Zr4Cr3C2N5 (R3m) by rMS-RPBEl → density of electronic states g(E) within roughly 0.4 eV on either side of the Fermi level 0.333 states/eV per atom, spin polarization near E_F 23.40 %, highest spin moment of any atom 2.616 Bohr magnetons
AlSe2 (Pa-3) by r2SCAN+D3(BJ) → density of electronic states g(E) within roughly 0.4 eV on either side of the Fermi level 0.593 states/eV per atom, energy relative to the P1 phase 135.6 meV atom⁻¹